a ZrZn$_2$Sn(221) slab [P4/mmm] was studied in r²SCAN, where its surface energy equals 1.1 J/m².

Sr$_3$Si$_2$As$_4$ [C2/c] was studied in HSE06, with r²SCAN's spin-orbit correction, where its calculated band gap E$_g$ in the photovoltaic cell equals 1.52 eV.

Within r²SCAN, Ag$_6$VF$_{12}$ [R$\bar{3}$] is found to have a formation energy from the elements of -1.8 eV atom⁻¹.

Within r²SCAN, a CaNi$_4$As$_3$(102) slab [P4/mmm] (no spin) is found to have a surface energy of 0.6 J/m².

Gd2CoSn4 [Amm2] (double counting: fixed, bands: pbesol, kelvin: 600) was studied in PBEsol+DMFT at 600 K with a fixed double counting, where its DMFT magnetic-ion character of the band-edge states (lesser of the two edge values, 0 if there is no gap or a broad band defines it) equals 0.00 %.

Within HSE06, Fe$_{11}$O$_{12}$ [P$\bar{1}$] is found to have a magnetic moment of 0.3 Bohr magnetons per atom.

perovskite GdTiO$_3$ was studied in PBEsol+DMFT at 600 K, paramagnetic, where its instantaneous on-site magnetic moment m$_{inst}$ (DMFT) equals 1.323 μ_B, its long-lived local magnetic moment (DMFT) equals 0.89 μ_B and its charge gap of the paramagnetic DMFT solution equals 0.5 eV.

SbSe2 [C2/m] was studied in HSE06, where its calculated lowest direct bandgap equals 1.05 eV and its calculated band gap with SOC equals 0.96 eV.

wurtzite cuprous iodide [P6$_3$mc] was studied in HSE06, where its calculated lowest direct bandgap equals 2.71 eV. In the lab, CuI (sphalerite, F-43m) shows a band gap of 2.95 eV (298 K, direct).

Within r²SCAN, Fe$_3$Pt$_5$ [Ibam] is found to have a D$_{calc}$ of 16.48 g/cm³, an energy above the lowest-energy combination of other phases of 15 meV per atom, a cohesive energy of 5.60 eV atom⁻¹ and a N(E$_F$) of 0.52 per eV per atom.

FeCo$_3$Ni$_3$ [R3m] was studied in r²SCAN, where its formation energy from the elements equals 0.0 eV atom⁻¹.

Within r²SCAN, FeIrO$_4$ [Cmmm] is found to have a shear modulus G of 92.2 GPa and a Young's modulus E of 242 GPa.